We ran r²SCAN+SOC on ScHfAg₄(110) [P4/mmm, no. 123] (9.9 Å thick) and found that its density of electronic states g(E) within roughly 0.2 eV on either side of the Fermi level is 0.656 states/eV per atom. When tantalum substituting for zirconium (Ta_Zr) (next to 6 Se) in Zr₂TiS₂Se₄ [P3m1, no. 156] (on 1 of 8 sublattice sites) is calculated with optB88-vdW, the calculated highest occupied to lowest unoccupied eigenvalue gap is 0.000 eV. We ran DFT-HSE06 on LaAlSi₂(112̄0) [P3̄m1, no. 164] (4.2 Å thick) and found that its density of electronic states g(E) within roughly 0.2 eV on either side of the Fermi level is 0.318 states/eV per atom. We ran r²SCAN+D3(BJ)-ATM on CdZnS₂(110) [Pmc2₁, no. 26] (10.2 Å thick) and found that its electron affinity χ is 3.9 eV. We ran PET-OMAD-S (machine-learned potential) on Hf₂As(101̄0) [P6̄2m, no. 189] (18.7 Å thick) and found that its surface energy per unit area is 1.5 J/m2. We ran SevenNet-l3i5 (machine-learned potential) on IrNi₅Cu₂ [Immm, no. 71] and found that its average volume per atom is 12 A^3/atom. When Sc₂Pd₂Ge₃(010) [Cmcm, no. 63] (8.8 Å thick) is calculated with DFT-PBEsol, the density of electronic states g(E) within roughly 0.2 eV on either side of the Fermi level is 0.585 states/eV per atom. We ran r²SCAN+D3(BJ) on Ba₂CaUO₆ [P2₁/c, no. 14] and found that its ΔH_f is -3.4 eV/atom. Experiment gives Ba2CaUO6 (perovskite type) a formation enthalpy of -3295.8 kJ/mol (298.15 K, solution calorimetry). We ran DFT-r2SCAN on zirconium substituting for titanium (Zr_Ti) (site 1 of 2) in Cu₂Ti₃O₈ [C2/m, no. 12] (on 1 of 6 sublattice sites) (remark: not the ground state) and found that its ΔE_sub is -0.3 eV. We ran rMS-RPBEl on Fe₇Co₅PdNi [P4mm, no. 99] (remark: doubtful: it includes the strain energy of another functional's geometry) and found that its ΔH_f is -0.1 eV/atom. We ran DFT-PBEsol on Sn₅Ge₇ [Cm, no. 8] and found that its bulk modulus B_0 is 54 GPa. When yttrium substituting for platinum (Y_Pt) in pyrite-type platinum pernitride (on 1 of 8 sublattice sites) is calculated with DFT-HSE06 (remark: doubtful: it includes the strain energy of another functional's geometry), the ΔE_sub is -0.9 eV. When a neutral yttrium self-interstitial (Yᵢ) in Y₄AlS₃ [Cmmm, no. 65] (32-atom supercell) is calculated with optB86b-vdW, the density of electronic states g(E) within roughly 0.4 eV on either side of the Fermi level is 0.438 states/eV per atom. When the (11-20) surface of Cd2Zn2S3Te [R3m] (10.1 Å film) is calculated with WC, the calculated bandgap energy is 1.4 eV. We ran DFT-r2SCAN on a neutral aluminum vacancy (V_Al) (next to 4 As) in GaAl₃PAs₃ [P3m1, no. 156] (32-atom supercell) and found that its mean radial shift ⟨Δr⟩ of the defect's first neighbours (negative if inward) is -0.043 angstrom and its max. displacement of host atoms is 0.046 angstrom. We ran DFT-PBEsol on vanadium substituting for titanium in ScTiSi [P4/nmm, no. 129] (on 1 of 8 sublattice sites) and found that its density of electronic states g(E) within roughly 0.4 eV on either side of the Fermi level is 0.914 states/eV per atom.